First-principles data

Task: estimate the rSCAN result for CsZnAs (No. 129).
Answer: volume 28.7 Å³ per atom

Q: What does r2SCAN give for Y4Pd3PtBi4 (No. 215)?
A: The volume is 25.0 Å³ per atom.

Q: What does r2SCAN give for Al6Sn5 (No. 167)?
A: The lowest optical phonon at the zone centre (negative if imaginary) is 34.95 cm⁻¹.

Task: estimate the HSE06 result for GaAlN2 (No. 166) ([11-20] axis strained uniaxially by +2.4%).
Answer: calculated band gap 3.31 eV

Q: What does r2SCAN give for Cs2TiBr5I (No. 107) ((110)-plane biaxial strain: -0.5%)?
A: The lattice constant a is 7.812 Å, the lattice constant c is 10.84 Å, the density is 4.218 g/cm³, the mean distance to the nearest neighbour is 2.848 Å, the shortest distance from Cs to its first shell of neighbours is 3.866 Å and the longest distance from Cs to its first shell of neighbours is 3.909 Å.

Task: estimate the r2SCAN result for KTlSeS (No. 46) ([010] axis strained uniaxially by +0.75%).
Answer: longest distance from Tl to its first shell of neighbours 2.688 Å and mean transverse strain -0.129 %

Q: What does PBEsol give for Rb2K2Sr3CaSb4 (No. 42)?
A: The bulk modulus is 16 GPa.

Task: estimate the HSE06 result for PdNi2Ga (No. 123) ((110)-plane biaxial strain: +0.8%) (remark: doubtful: it relaxed to a cell whose proportions differ from the given one's by over 8%).
Answer: volume 13.1 Å³ per atom